compound	space group	method	result
rhombohedral ScInO₃	R3c, No. 161	PBEsol	Hill-averaged shear modulus GH 70.87 GPa; Young's modulus (Voigt–Reuss–Hill average) 187.4 GPa; C11 295.7 GPa; C12 154.6 GPa; C13 118.9 GPa
CoPdSi2	P21	PET-OMat-S (machine-learned potential)	Hill-averaged shear modulus GH 52.56 GPa; Young's modulus (Voigt–Reuss–Hill average) 143.9 GPa; Voigt-Reuss-Hill Poisson ratio ν_VRH 0.368; longitudinal acoustic velocity (polycrystalline average) 5.878 km s⁻¹; transverse elastic wave velocity in the polycrystal 2.682 km s⁻¹; elastic Debye temperature θD 386.9 K
monoclinic Ni₂Cu₅	C2/m, No. 12	PET-OMat-S (machine-learned potential)	Hill-averaged shear modulus GH 62.60 GPa; Young's modulus (Voigt–Reuss–Hill average) 166.3 GPa; Voigt-Reuss-Hill Poisson ratio ν_VRH 0.329; longitudinal acoustic velocity (polycrystalline average) 5.210 km s⁻¹; transverse elastic wave velocity in the polycrystal 2.632 km s⁻¹; elastic Debye temperature θD 390.1 K
Pd2AuAgCu2Sn2	Pm	PET-OMAD-S (machine-learned potential)	Hill-averaged shear modulus GH 29.41 GPa; Young's modulus (Voigt–Reuss–Hill average) 81.36 GPa; largest normal-mode wavenumber at the simulation cell's Brillouin-zone center 194.2 1/cm; mixing energy relative to Pd₃AgCu₂Sn₂ and Au₃AgCu₂Sn₂ in the Pm structure 2.403 meV per atom; Voigt-Reuss-Hill Poisson ratio ν_VRH 0.384; longitudinal acoustic velocity (polycrystalline average) 3.687 km s⁻¹
monoclinic Mg₃ZnF₈	C2/m, No. 12	SevenNet-0 (machine-learned potential)	Hill-averaged shear modulus GH 43.44 GPa; Young's modulus (Voigt–Reuss–Hill average) 112.0 GPa
orthorhombic Fe₂Pt₃Ni₃	Pmm2, No. 25	EAM (force field)	Hill-averaged shear modulus GH 49.24 GPa; Young's modulus (Voigt–Reuss–Hill average) 135.9 GPa; Voigt-Reuss-Hill Poisson ratio ν_VRH 0.380
NaY2ScS4	C2/m	PET-OMat-S (machine-learned potential)	Hill-averaged shear modulus GH 44.45 GPa; Young's modulus (Voigt–Reuss–Hill average) 110.8 GPa
tetragonal CaFe₂PAs	I4mm, No. 107	SevenNet-l3i5 (machine-learned potential)	Hill-averaged shear modulus GH 43.82 GPa; Young's modulus (Voigt–Reuss–Hill average) 112.5 GPa; C11 209.8 GPa; C12 83.88 GPa; C13 60.51 GPa; C33 75.00 GPa